DFT results

Crystal, Space group, Functional, Interband ε2 (0.5 eV), Interband ε2 (0.75 eV), Interband ε2 (1 eV), Interband ε2 (1.25 eV), Interband ε2 (1.5 eV), Interband ε2 (2 eV)
Nb2Rh9Pd, P4/mmm, DFT (r2SCAN), 135, 95, 76, 55, 44, 45